Simulation summary

An O atom (bonded to 3 Ga; 3.76 Å from the defect) at interstitial H (charge -1; as a hydroxyl; nearest metals Zn at 2.4 Å, Ga at 2.5 Å, Zn at 2.6 Å, Ga at 2.7 Å and Zn at 2.7 Å) in amorphous mixed oxide of indium, gallium and zinc in the atomic proportions 1:2:1 was studied in LAK on r2SCAN geometries (remark: such values missed their lab check; a learned potential made the glass; it may ionize in a larger cell; metals trap two of the electrons, and in HSE06 such forms are almost never as stable as charge +1), where its ¹⁷O quadrupole coupling constant (C_Q) equals 4.37 MHz.
Within HSE06 on r2SCAN geometries, an O atom (bonded to 4 Zn; 3.32 Å from the defect) at interstitial H (charge -1; as H on metal; nearest metals Zn at 1.7 Å, Zn at 1.7 Å, Zn at 2.5 Å, Zn at 2.7 Å and Zn at 2.8 Å) in amorphous indium-zinc oxide (1:3 In:Zn) (remark: such values missed their lab check; a learned potential made the glass; usually not the lowest form at this charge) is found to have a ¹⁷O quadrupole coupling constant (C_Q) of 1.85 MHz.
An O atom (bonded to 3 Ga; 2.38 Å from the defect) (the lower in coupling of 2 such) at interstitial H (charge -1; as a hydroxyl; nearest metals Ga at 2.4 Å, Zn at 2.4 Å, Ga at 2.7 Å, Ga at 2.8 Å and Ga at 2.8 Å) in amorphous gallium-zinc oxide (1:1 Ga:Zn) was studied in LAK on r2SCAN geometries (remark: such values missed their lab check; a learned potential made the glass; metals trap two of the electrons, and in HSE06 such forms are almost never as stable as charge +1; includes a lasting rearrangement of the glass), where its ¹⁷O quadrupole coupling constant (C_Q) equals 4.57 MHz.
Within r2SCAN with semicore states, an O atom (bonded to 1 In and 2 Ga at 1.85 to 2.06 Å) in amorphous indium-gallium oxide (1:5 In:Ga) (pristine, quenched model 1) (remark: such values missed their lab check; a learned potential made the glass) is found to have a ¹⁷O quadrupole coupling constant (C_Q) of 5.16 MHz.
Within r2SCAN with semicore states, an O atom (bonded to 2 In, 1 Ga and 1 Zn at 1.85 to 2.44 Å) in amorphous mixed oxide of indium, gallium and zinc in the atomic proportions 1:1:2 (pristine, quenched model 1) (remark: such values missed their lab check; a learned potential made the glass) is found to have a ¹⁷O quadrupole coupling constant (C_Q) of -2.30 MHz.
Within r²SCAN, an O atom (bonded to 2 In and 1 Ga; 3.82 Å from the defect) at interstitial H (charge -1; as H on metal; nearest metals In at 1.8 Å, In at 1.8 Å, Ga at 2.7 Å, Ga at 3.1 Å and In at 3.2 Å) in a-InGaZnO4 (remark: such values missed their lab check; a learned potential made the glass; usually not the lowest form at this charge) is found to have a ¹⁷O quadrupole coupling constant (C_Q) of 3.76 MHz and an EFG tensor asymmetry of 0.19.
Within HSE06 on r2SCAN geometries, an O atom (bonded to 3 In and 1 Ga; 2.15 Å from the defect) at an O vacancy (charge 0; the missing O was bonded to 1 In and 2 Ga; nearest metals In at 1.7 Å, Ga at 1.8 Å, Ga at 2.5 Å, Ga at 3.3 Å and In at 3.4 Å) in amorphous indium-gallium oxide (2:1 In:Ga) (remark: such values missed their lab check; a learned potential made the glass; includes a lasting rearrangement of the glass; the sign means little, as η is near 1) is found to have a ¹⁷O quadrupole coupling constant (C_Q) of -2.85 MHz.
An O atom (bonded to 2 In, 1 Ga and 1 Zn; 2.34 Å from the defect) at interstitial H (charge +1; as a hydroxyl; nearest metals Ga at 2.4 Å, Zn at 2.6 Å, In at 2.6 Å, Ga at 2.7 Å and Zn at 2.9 Å) in amorphous mixed oxide of indium, gallium and zinc in the atomic proportions 1:3:2 was studied in HSE06 on r2SCAN geometries (remark: such values missed their lab check; a learned potential made the glass; the sign means little, as η is near 1), where its ¹⁷O quadrupole coupling constant (C_Q) equals -3.37 MHz.
Within LAK on r2SCAN geometries, an O atom (bonded to 4 Zn at 1.92 to 2.07 Å) in amorphous mixed oxide of indium, gallium and zinc in the atomic proportions 1:1:4 (pristine, quenched model 4) (remark: such values missed their lab check; a learned potential made the glass) is found to have a ¹⁷O quadrupole coupling constant (C_Q) of 1.19 MHz.
Within LAK on r2SCAN geometries, an O atom (bonded to 3 In at 2.08 to 2.25 Å) in amorphous mixed oxide of indium, gallium and zinc in the atomic proportions 10:1:1 (pristine, quenched model 4) (remark: such values missed their lab check; a learned potential made the glass) is found to have a ¹⁷O quadrupole coupling constant (C_Q) of 3.47 MHz.
An O atom (bonded to 1 In and 2 Ga; 2.70 Å from the defect) at interstitial H (charge -1; as H on metal; nearest metals In at 1.8 Å, Ga at 2.7 Å, In at 2.9 Å, Ga at 3.3 Å and Ga at 3.7 Å) in amorphous mixed oxide of indium, gallium and zinc in the atomic proportions 2:2:1 was studied in r²SCAN (remark: such values missed their lab check; a learned potential made the glass; usually not the lowest form at this charge; includes a lasting rearrangement of the glass), where its ¹⁷O quadrupole coupling constant (C_Q) equals 6.03 MHz and its EFG tensor asymmetry equals 0.14.
Within r²SCAN, an O atom (bonded to 1 Ga and 3 Zn at 1.88 to 2.18 Å) in amorphous gallium-zinc oxide (1:2 Ga:Zn) (pristine, quenched model 1) (remark: such values missed their lab check; a learned potential made the glass) is found to have a ¹⁷O quadrupole coupling constant (C_Q) of -2.32 MHz and an EFG tensor asymmetry of 0.54.
An O atom (bonded to 1 In and 2 Ga at 1.82 to 2.18 Å) in amorphous indium-gallium oxide (1:2 In:Ga) (pristine, quenched model 1) was studied in LAK on r2SCAN geometries (remark: such values missed their lab check; a learned potential made the glass), where its ¹⁷O quadrupole coupling constant (C_Q) equals 4.14 MHz.
An O atom (bonded to 3 In and 1 Zn; 3.04 Å from the defect) at an O vacancy (charge 0; the missing O was bonded to 2 In and 1 Zn; nearest metals In at 1.3 Å, In at 2.2 Å, Zn at 2.8 Å, Ga at 3.2 Å and In at 3.5 Å) in amorphous mixed oxide of indium, gallium and zinc in the atomic proportions 3:1:1 was studied in r²SCAN (remark: such values missed their lab check; a learned potential made the glass; includes a lasting rearrangement of the glass), where its ¹⁷O quadrupole coupling constant (C_Q) equals -2.42 MHz and its EFG tensor asymmetry equals 0.79.
An O atom (bonded to 3 In and 1 Ga at 1.87 to 2.53 Å) in amorphous In-Ga-Zn oxide (In:Ga:Zn = 2:1:1) (defect-free, quenched sample 2) was studied in r²SCAN (remark: such values missed their lab check; a learned potential made the glass), where its ¹⁷O quadrupole coupling constant (C_Q) equals 2.51 MHz and its EFG tensor asymmetry equals 0.84.
Within LAK on r2SCAN geometries, an O atom (bonded to 4 Zn; 2.77 Å from the defect) at interstitial H (charge -1; as H on metal; nearest metals Zn at 1.7 Å, In at 2.0 Å, In at 2.8 Å, In at 3.0 Å and Zn at 3.1 Å) in amorphous mixed oxide of indium, gallium and zinc in the atomic proportions 5:1:6 (remark: such values missed their lab check; a learned potential made the glass; usually not the lowest form at this charge; the sign means little, as η is near 1) is found to have a ¹⁷O quadrupole coupling constant (C_Q) of 1.64 MHz.
An O atom (bonded to 2 In and 1 Ga; to 3 In and 1 Ga without the defect; 3.66 Å from the defect) at interstitial H (charge +1; as a hydroxyl; nearest metals Zn at 2.4 Å, In at 2.7 Å, In at 2.9 Å, In at 2.9 Å and In at 2.9 Å) in amorphous mixed oxide of indium, gallium and zinc in the atomic proportions 5:1:3 was studied in r²SCAN (remark: such values missed their lab check; a learned potential made the glass; includes a lasting rearrangement of the glass), where its ¹⁷O quadrupole coupling constant (C_Q) equals 3.92 MHz and its EFG tensor asymmetry equals 0.86.
An O atom (bonded to 3 In and 1 Zn; 3.46 Å from the defect) at an O vacancy (charge 0; the missing O was bonded to 3 In; nearest metals In at 1.6 Å, In at 2.0 Å, In at 2.2 Å, Ga at 3.0 Å and Zn at 3.2 Å) in amorphous mixed oxide of indium, gallium and zinc in the atomic proportions 4:2:3 was studied in r²SCAN (remark: such values missed their lab check; a learned potential made the glass), where its ¹⁷O quadrupole coupling constant (C_Q) equals -4.16 MHz and its EFG tensor asymmetry equals 0.30.
Within r2SCAN with semicore states, an O atom (bonded to 2 Ga and 1 Zn at 1.82 to 1.90 Å) in amorphous gallium-zinc oxide (5:1 Ga:Zn) (pristine, quenched model 1) (remark: such values missed their lab check; a learned potential made the glass) is found to have a ¹⁷O quadrupole coupling constant (C_Q) of 6.03 MHz.
Within HSE06 on r2SCAN geometries, an O atom (bonded to 4 In; 3.82 Å from the defect) at an O vacancy (charge +2; the missing O was bonded to 3 In; nearest metals In at 2.2 Å, In at 2.2 Å, In at 2.8 Å, In at 3.3 Å and In at 3.6 Å) in amorphous indium-zinc oxide (2:1 In:Zn) (remark: such values missed their lab check; a learned potential made the glass; includes a lasting rearrangement of the glass) is found to have a ¹⁷O quadrupole coupling constant (C_Q) of 2.86 MHz.
An O atom (bonded to 3 Ga at 1.84 to 1.94 Å) in a-Ga2O3 (pristine, quenched model 3) was studied in r2SCAN with semicore states (remark: such values missed their lab check; a learned potential made the glass), where its ¹⁷O quadrupole coupling constant (C_Q) equals 4.05 MHz.
An O atom (bonded to 4 In; 2.72 Å from the defect) at an O vacancy (charge +2; the missing O was bonded to 4 In; nearest metals In at 2.1 Å, In at 2.2 Å, In at 2.9 Å, In at 3.0 Å and In at 3.9 Å) in amorphous In2O3 was studied in LAK on r2SCAN geometries (remark: such values missed their lab check; a learned potential made the glass), where its ¹⁷O quadrupole coupling constant (C_Q) equals 1.27 MHz.
An O atom (bonded to 1 In and 2 Ga; 3.18 Å from the defect) at an O vacancy (charge 0; the missing O was bonded to 3 Ga; nearest metals Ga at 1.6 Å, Ga at 1.7 Å, Ga at 2.4 Å, Ga at 2.8 Å and Ga at 3.2 Å) in amorphous In-Ga-Zn oxide (In:Ga:Zn = 1:4:1) was studied in LAK on r2SCAN geometries (remark: such values missed their lab check; a learned potential made the glass), where its ¹⁷O quadrupole coupling constant (C_Q) equals 5.20 MHz.
Within LAK on r2SCAN geometries, an O atom (bonded to 3 Zn; 3.26 Å from the defect) at an O vacancy holding one H (charge +1; as H on metal; the missing O was bonded to 4 Zn; nearest metals Zn at 1.7 Å, Zn at 2.1 Å, Zn at 2.7 Å, Zn at 2.7 Å and Ga at 3.2 Å) in amorphous gallium-zinc oxide (1:5 Ga:Zn) (remark: such values missed their lab check; a learned potential made the glass) is found to have a ¹⁷O quadrupole coupling constant (C_Q) of 4.33 MHz.
An O atom (bonded to 3 In; 2.90 Å from the defect) at an O vacancy holding two H (charge +2; as one H on metal and a hydroxyl; the missing O was bonded to 1 In and 2 Ga; nearest metals In at 1.8 Å, Ga at 1.8 Å, Ga at 2.7 Å, Ga at 2.9 Å and Ga at 3.5 Å) in amorphous indium-gallium oxide (3:1 In:Ga) was studied in r²SCAN (remark: such values missed their lab check; a learned potential made the glass), where its ¹⁷O quadrupole coupling constant (C_Q) equals -2.86 MHz and its EFG tensor asymmetry equals 0.53.
An O atom (bonded to 4 In; 3.31 Å from the defect) at interstitial H (charge -1; as H on metal; nearest metals In at 1.9 Å, Zn at 2.0 Å, In at 2.0 Å, Ga at 3.2 Å and In at 3.5 Å) in amorphous mixed oxide of indium, gallium and zinc in the atomic proportions 4:1:1 was studied in HSE06 on r2SCAN geometries (remark: such values missed their lab check; a learned potential made the glass; usually not the lowest form at this charge), where its ¹⁷O quadrupole coupling constant (C_Q) equals 2.63 MHz.
Within r²SCAN, an O atom (bonded to 1 In, 2 Ga and 1 Zn; to 1 In and 2 Ga without the defect; 3.69 Å from the defect) at an O vacancy (charge +2; the missing O was bonded to 2 In, 1 Ga and 1 Zn; nearest metals In at 2.0 Å, Zn at 2.2 Å, Ga at 2.3 Å, In at 2.7 Å and Zn at 3.3 Å) in amorphous mixed oxide of indium, gallium and zinc in the atomic proportions 1:3:6 (remark: such values missed their lab check; a learned potential made the glass; includes a lasting rearrangement of the glass) is found to have a ¹⁷O quadrupole coupling constant (C_Q) of 3.63 MHz and an EFG tensor asymmetry of 0.83.